{"formula": "conversion of [TiO(OH)4]²⁻ and C7H6O3 to [Ti(C7H4O3)(OH)4]²⁻ and H2O in the aqueous phase", "case": "ligand, in any protonation state: salicylate", "xc": "ωB97M-V/SMD//B3LYP-D4 with 12 explicit outer waters plus a DLPNO-CCSD(T) correction found without them", "remark": "not checked against measurements, and ωB97M-V/SMD's mean absolute error on binding constants is 2.5 log units", "log10 of the equilibrium constant at 25 °C": 9.5}
{"formula": "the aqueous equilibrium [Pt(OH)4(H2O)2] + C2H7NO ⇌ [Pt(C2H6NO)(OH)3(H2O)] + 2 H2O", "case": "ligand, in any protonation state: ethanolamine", "xc": "ωB97M-V/SMD//B3LYP-D4 with 12 explicit outer waters", "remark": "not checked against measurements, and ωB97M-V/SMD's mean absolute error on binding constants is 2.5 log units", "log10 of the equilibrium constant at 25 °C": 13.5, "standard Gibbs energy of reaction at 25 °C [kJ/mol]": -76.9}
{"formula": "conversion of [Hf(H3SiO4)(OH)5]²⁻ and H4SiO4 to [Hf(H3SiO4)2(OH)4]²⁻ and H2O in the aqueous phase", "case": "ligand, in any protonation state: silicate", "xc": "ωB97M-V/SMD//B3LYP-D4 with no outer waters", "remark": "not checked against measurements, and ωB97M-V/SMD's mean absolute error on binding constants is 9.3 log units", "log10 of the equilibrium constant at 25 °C": 7.0, "standard Gibbs energy of reaction at 25 °C [kJ/mol]": -39.9}
{"formula": "reaction [Sn(H3SiO4)(OH)3(H2O)2] + H4SiO4 ⇌ [Sn(H3SiO4)2(OH)2(H2O)2] + H2O in aqueous solution", "case": "ligand, in any protonation state: silicate", "xc": "r²SCAN-D4/SMD//B3LYP-D4 with no outer waters", "remark": "not checked against measurements, and ωB97M-V/SMD's mean absolute error on binding constants is 9.3 log units", "log10 of the equilibrium constant at 25 °C": 3.1}
{"formula": "[Pt(OH)4(H2O)2](aq) + C2H8N2 ⇌ [Pt(C2H8N2)(OH)4](aq) + 2 H2O", "case": "ligand, in any protonation state: ethylenediamine", "xc": "ωB97M-V/SMD//B3LYP-D4 with 12 explicit outer waters plus a DLPNO-CCSD(T) correction found without them", "remark": "not checked against measurements, and ωB97M-V/SMD's mean absolute error on binding constants is 2.5 log units; a structure keeps a stray imaginary mode", "log10 of the equilibrium constant at 25 °C": 29.5}
{"formula": "binding of H4SiO4 to [Sb(H3SiO4)(OH)2] in water to give [Sb(H3SiO4)2(OH)(H2O)]", "case": "ligand, in any protonation state: silicate", "xc": "PBE0-D3(BJ)/SMD//B3LYP-D4 with 12 explicit outer waters", "remark": "not checked against measurements, and ωB97M-V/SMD's mean absolute error on binding constants is 2.5 log units", "log10 of the equilibrium constant at 25 °C": -0.9}
{"formula": "equilibrium in water between reactants [TaOF2(OH)2(H2O)]⁻ + HF and products [TaOF3(OH)(H2O)]⁻ + H2O", "xc": "r²SCAN-D4/SMD//B3LYP-D4 with 12 explicit outer waters", "remark": "not checked against measurements, and ωB97M-V/SMD's mean absolute error on binding constants is 2.5 log units", "log10 of the equilibrium constant at 25 °C": 5.0}